Computed values

IrSnTe4 [P2/m] (P2/m order with 67% unlike pairs) was studied in PBEsol, where its cell volume per atom equals 26.6 Å³ per atom.

Within SCAN, Sn2ZrPbO6 [P4mm] (P = 2.5 GPa) is found to have a cell volume per atom of 13.8 Å³ per atom.